Calculated properties

Q: What does LDA give for UB2C in R-3m?
A: The DOS within ~0.4 eV of EF is 1.048 states/eV per atom, the spin polarization P close to the Fermi level is 18.11 % and the largest local magnetic moment (spin contribution) is 1.196 Bohr magnetons.

Task: estimate the PBEsol result for Mn5Si3-type Y5Si3.
Answer: DOS within ~0.4 eV of EF 0.680 states/eV per atom

Task: estimate the HSE12s result for Zr4AlIn in Pmma.
Answer: DOS within ~0.4 eV of EF 0.797 states/eV per atom

Task: estimate the rev-vdW-DF2 result for Ta2WVTe8 in P3m1 ((0001)-plane biaxial strain: +1.6%, cell clamped out of plane) (remark: doubtful).
Answer: DOS within ~0.4 eV of EF 0.551 states/eV per atom and strain energy 5.386 meV per atom